First-principles data

the study of doping limits (r2SCAN, against HSE06's band edges) gives SrSeO4 in P21/c a p-type doping limit relative to the valence band maximum of 1.78 eV. r2SCAN+rVV10 gives the (0001) surface of trigonal Ni1 S4 Ta2 in P-3m1 a vacuum work function of 5.77 eV. r2SCAN meta-GGA predicts that the (012) surface of triclinic Mo2 Nb3 Ti4 in P-1 has a γ_surf of 2.38 J/m². r2SCAN meta-GGA predicts that an O_i center in CrB-type ScSi has a binding energy E_b of one inserted O atom of 3.67 eV, a relaxation volume Ω_rel of an interstitial oxygen atom of 6.1 Å³ and a net spin moment change of the simulation cell after inserting one oxygen atom of 0.00 Bohr magnetons. r2SCAN+rVV10 gives the (111) surface of PbSn in F-43m a γ_surf of 0.56 J/m². r2SCAN meta-GGA predicts that a S_i center in rhombohedral Mg4 Na1 P3 in R-3m has a binding energy E_b of one inserted S atom of 0.02 eV, a relaxation volume Ω_rel of an interstitial sulfur atom of 35.7 Å³ and a net spin moment change of the simulation cell after inserting one sulfur atom of 0.00 Bohr magnetons. r2SCAN+rVV10 gives tetragonal Ga2 Ge1 Te1 in P-4m2 a volume of 26.1 Å³/atom. HSE06, as a correction to r2SCAN+rVV10 predicts that the (010) surface of orthorhombic Cd1 Cs1 Se3 Y1 in Cmcm (atoms: as cut) has a HSE06-calculated ionization energy (IE) of 2.76 eV and an electron affinity χ calculated with HSE06 of -0.33 eV. r2SCAN meta-GGA gives the (111) surface of orthorhombic Cd1 Co1 Dy1 in Cmcm a vacuum work function of 3.82 eV. r2SCAN meta-GGA gives tetragonal Si3 Sr5 in I4/mcm a calculated energy gap of 0.00 eV. r2SCAN meta-GGA gives the (101) surface of orthorhombic Ca2 Ga5 Rh3 in Ibam (slab: large) a ΔE_H* (r2SCAN) of -0.36 eV, a ΔE_S* (r2SCAN) of -1.557 eV and an E_ads(H) − E_ads(S) (r2SCAN) of 1.20 eV. r2SCAN meta-GGA predicts that the (001) surface of orthorhombic Cu1 Ni1 S3 Sb1 in P2_12_12_1 (no spin) has an ionisation energy of 5.16 eV.